Simulation summary

formula, symmetry, system, method, result
ZrGeO4, I41/a, "(001) surface, 7.9 Å film", DFT-PBEsol, mean NN distance 1.844 Å; z_max − z_min of the slab's atomic positions 7.051 Å; shortest interatomic contact 1.794 Å
monoclinic Co₂GeSi, P2₁, "(100) slab, 9.1 Å slab", DFT-PBE, mean NN distance 2.339 Å; z_max − z_min of the slab's atomic positions 7.799 Å; shortest interatomic contact 2.285 Å
orthorhombic LaMnSi₂, Cmcm, "(001) slab, 6.0 Å slab", DFT-PBE, mean NN distance 2.558 Å; z_max − z_min of the slab's atomic positions 4.242 Å; shortest interatomic contact 2.346 Å
monoclinic IrCo₆, C2/m, "(100) slab, 4.1 Å slab", DFT-PBEsol, mean NN distance 2.374 Å; z_max − z_min of the slab's atomic positions 3.335 Å; shortest interatomic contact 2.340 Å
rock-salt potassium fluoride, -, "(110) slab, 9.4 Å slab", DFT-PBEsol, mean NN distance 2.574 Å; z_max − z_min of the slab's atomic positions 7.335 Å; shortest interatomic contact 2.549 Å
In2PAs, P3m1, "(11-20) surface, 6.4 Å film", DFT-PBE, mean NN distance 2.585 Å; z_max − z_min of the slab's atomic positions 4.862 Å; shortest interatomic contact 2.529 Å
rhombohedral Al₂PAs, R3m, "(112̄0) slab, 11.8 Å slab", DFT-PBEsol, mean NN distance 2.372 Å; z_max − z_min of the slab's atomic positions 10.53 Å; shortest interatomic contact 2.322 Å
rhombohedral Pt₂Bi₃Sb, R3̄, "(0001) slab, 7.9 Å slab", DFT-PBEsol, mean NN distance 2.815 Å; z_max − z_min of the slab's atomic positions 6.231 Å; shortest interatomic contact 2.789 Å
orthorhombic WMo₂, Cmmm, "(010) slab, 13.3 Å slab", DFT-PBEsol, mean NN distance 2.663 Å; z_max − z_min of the slab's atomic positions 10.94 Å; shortest interatomic contact 2.630 Å
HfZrS6, Pm, "sheet, 2 layers", PBE+D3(BJ), mean NN distance 2.343 Å; separation of the outermost nuclei along the surface normal 14.73 Å; average layer-to-layer distance 8.845 Å
orthorhombic TiMoP₂, Imm2, "(010) slab, 9.8 Å slab", DFT-r2SCAN, mean NN distance 2.422 Å; z_max − z_min of the slab's atomic positions 8.422 Å; shortest interatomic contact 2.354 Å
monoclinic WMoAs₂I₂, Pm, "2D form, 1 layer thick", PBE+D3(BJ), mean NN distance 2.642 Å; separation of the outermost nuclei along the surface normal 10.37 Å; lattice parameter a 3.421 Å; lattice parameter b 6.113 Å
testibiopalladite (PdSbTe), -, "(001) slab, 10.0 Å slab", DFT-PBE, mean NN distance 2.689 Å; z_max − z_min of the slab's atomic positions 8.208 Å; shortest interatomic contact 2.653 Å
t-hafnium oxide, -, "(100) slab, 12.6 Å slab", DFT-PBE, mean NN distance 2.067 Å; z_max − z_min of the slab's atomic positions 11.19 Å; shortest interatomic contact 2.030 Å
orthorhombic lead chromate, Cmmm, "(010) slab, 13.4 Å slab", DFT-PBEsol, mean NN distance 1.950 Å; z_max − z_min of the slab's atomic positions 12.45 Å; shortest interatomic contact 1.831 Å
tetragonal TaRu₂Al, P4/mmm, "(110) slab, 4.4 Å slab", DFT-PBE, mean NN distance 2.577 Å; z_max − z_min of the slab's atomic positions 2.304 Å; shortest interatomic contact 2.566 Å